First-principles data

With r²SCAN, we obtain for a neutral N interstitial in WMo3N2 (P-4m2) (24-atom cell) a density of electronic states g(E) within roughly 0.4 eV on either side of the Fermi level of 0.508 states/eV per atom.
With mTASK, we obtain for orthorhombic MgCuO₂ (Cmme, No. 67) a density of electronic states g(E) within roughly 0.4 eV on either side of the Fermi level of 0.257 states/eV per atom.
With r2SCAN+SOC, we obtain for Rb4PtAs2 (R-3m) a density of electronic states g(E) within roughly 0.4 eV on either side of the Fermi level of 0.635 states/eV per atom.
With HSE06, we obtain for cubic In₃Se₄ (Fd3̄m, No. 227) a density of electronic states g(E) within roughly 0.4 eV on either side of the Fermi level of 0.290 states/eV per atom.